Crystal & Space group & Case & Functional & Remark & Ionization energy [eV] \\
\hline
Ga2 In1 P2 Sb1 & Imm2 & (010) slab, 8.2 Å film & DFT (LDA) & - & 4.55 \\
Br4 Cl2 Se1 Tl2 & I4/m & (101) slab, 11.6 Å film & DFT-HSE06 & - & 7.14 \\
Ca1 Te3 Y2 & P-3m1 & (11-20) slab, 4.4 Å film & DFT-HSE06 & - & 2.98 \\
Au2 Cs1 P1 & Cmcm & (010) slab, 14.4 Å film & DFT-r2SCAN & - & 3.24 \\
Ruddlesden-Popper Sr₂TiO₄ & - & (100) slab, 5.8 Å film & DFT-r2SCAN & - & 3.97 \\
Ca1 P1 Zn1 & C2/m & (001) slab, 18.8 Å film & DFT-HSE06 & - & 3.10 \\
Ba2AuSb & Fm-3m & (110) surface, 5.7 Å film & r2SCAN+D3(BJ) & - & 2.92 \\
Sn3GeSi2 & Cm & (010) surface, 8.5 Å film, hydrogen-capped & HISS & doubtful: this k-mesh is coarse for a metal & 5.06 \\